Simulation summary

When Co2NiPd (space group P4/nmm) is calculated with r2SCAN, the density is 9.85 g/cm³, the energy above competing phases is 67 meV/atom, the cohesive energy is 4.51 eV/atom and the states at Fermi level is 0.80 per eV per atom.
When Rb2GeH6 (space group Fm-3m) is calculated with r2SCAN, the density is 3.01 g/cm³, the energy above competing phases is 72 meV/atom and the cohesive energy is 2.25 eV/atom.
We ran r2SCAN on NaLiO4 (space group C2) and found that its density is 2.27 g/cm³, its energy above competing phases is 61 meV/atom and its cohesive energy is 3.22 eV/atom.
When OsReBr6 (space group P-31m) is calculated with r2SCAN, the density is 5.98 g/cm³, the energy above competing phases is 120 meV/atom and the cohesive energy is 3.19 eV/atom.